PBEsol ΔSCF on r²SCAN+rVV10 geometries predicts that a surface Zr atom (bonded to 6 O; 1.8 Å below the adsorbate-free surface's top heavy atom) beside reacted XeF2 (split into Xe (with no bond to the surface) and 2 × F (on Zr)) on hydroxylated monoclinic ZrO2(-111), with 4.5 bridging OH per nm² (coverage 0.75 per nm²) (remark: its lab check passed, but had no case like this; its calibration, in a metal, may not carry over; other products may be lower; less sure for a transition metal in a compound) has a Zr 3d5/2 core-level binding energy (CLBE, from the surface's pre-adsorption vacuum level, aligned to one measured peak) of 185.78 eV.